Calculated properties

C15 NaAu2 by PBEsol with spin–orbit coupling → phonon energy ħω below which 50% of the resistivity ρ(77 K) arises 7.7 meV
Sc4HfN4 (R-3m) by PBEsol with spin–orbit coupling → phonon energy ħω below which 50% of the resistivity ρ(77 K) arises 23 meV
Hf2Au (I4/mmm) by r²SCAN → phonon energy ħω below which 50% of the resistivity ρ(77 K) arises 7.1 meV
RhAs (Pnma) by r²SCAN → phonon energy ħω below which 50% of the resistivity ρ(77 K) arises 13 meV
ScIr3B (Pm-3m) by PBEsol with spin–orbit coupling → phonon energy ħω below which 50% of the resistivity ρ(77 K) arises 11 meV
SmZn2 (Imma) by r²SCAN → phonon energy ħω below which 50% of the resistivity ρ(77 K) arises 9.8 meV
NaAg2 (Fd-3m) by r²SCAN → phonon energy ħω below which 50% of the resistivity ρ(77 K) arises 8.7 meV
SrAu2 (Imma) by r²SCAN → phonon energy ħω below which 50% of the resistivity ρ(77 K) arises 5.0 meV
Heusler Au2HfIn by PBEsol with spin–orbit coupling → phonon energy ħω below which 50% of the resistivity ρ(77 K) arises 5.5 meV
CeCo4B4-type YRh4B4 by r²SCAN → phonon energy ħω below which 50% of the resistivity ρ(77 K) arises 13 meV
ErPdIn (P-62m) by r²SCAN → phonon energy ħω below which 50% of the resistivity ρ(77 K) arises 9.2 meV
epsilon-Cu3Sn (Pmmn) by PBEsol with spin–orbit coupling → phonon energy ħω below which 50% of the resistivity ρ(77 K) arises 12 meV
Dy3Ni6Al2 (Im-3m) by r²SCAN → phonon energy ħω below which 50% of the resistivity ρ(77 K) arises 13 meV
ScAu2 (I4/mmm) by PBEsol with spin–orbit coupling → phonon energy ħω below which 50% of the resistivity ρ(77 K) arises 9.5 meV
La3NiPt2In3 (P-62m) by PBEsol with spin–orbit coupling → phonon energy ħω below which 50% of the resistivity ρ(77 K) arises 10 meV
full-Heusler ScAu2Al by r²SCAN → phonon energy ħω below which 50% of the resistivity ρ(77 K) arises 3.5 meV
SmPtAl (Pnma) by r²SCAN → phonon energy ħω below which 50% of the resistivity ρ(77 K) arises 9.4 meV
Ti5C4O (R-3m) by r²SCAN → phonon energy ħω below which 50% of the resistivity ρ(77 K) arises 24 meV
Cr3Si-type Mo3Os by PBEsol with spin–orbit coupling → phonon energy ħω below which 50% of the resistivity ρ(77 K) arises 12 meV
CaAu2Si2 (I4/mmm) by r²SCAN → phonon energy ħω below which 50% of the resistivity ρ(77 K) arises 7.3 meV
BaAu2 (P6/mmm) by PBEsol with spin–orbit coupling → phonon energy ħω below which 50% of the resistivity ρ(77 K) arises 5.7 meV
Ti3C2O (C2/m) by r²SCAN → phonon energy ħω below which 50% of the resistivity ρ(77 K) arises 28 meV
antiperovskite Y3SnC by r²SCAN → phonon energy ħω below which 50% of the resistivity ρ(77 K) arises 14 meV
Ba2Bi3 (Immm) by PBEsol with spin–orbit coupling → phonon energy ħω below which 50% of the resistivity ρ(77 K) arises 6.4 meV
InSb-IV (Cmcm) by r²SCAN → phonon energy ħω below which 50% of the resistivity ρ(77 K) arises 6.7 meV
Zr5Sb3As (P63/mcm) by r²SCAN → phonon energy ħω below which 50% of the resistivity ρ(77 K) arises 13 meV
PdPt2Sn4 (R-3m) by r²SCAN → phonon energy ħω below which 50% of the resistivity ρ(77 K) arises 8.1 meV
SrHg2In2 (I4/mmm) by r²SCAN → phonon energy ħω below which 50% of the resistivity ρ(77 K) arises 4.1 meV
YAgSn (P63mc) by r²SCAN → phonon energy ħω below which 50% of the resistivity ρ(77 K) arises 10 meV
B33 HfPt by r²SCAN → phonon energy ħω below which 50% of the resistivity ρ(77 K) arises 9.7 meV
monoclinic Ni4B3 by PBEsol → phonon energy ħω below which 50% of the resistivity ρ(77 K) arises 17 meV
Pd7P3 (R-3) by PBEsol → phonon energy ħω below which 50% of the resistivity ρ(77 K) arises 7.4 meV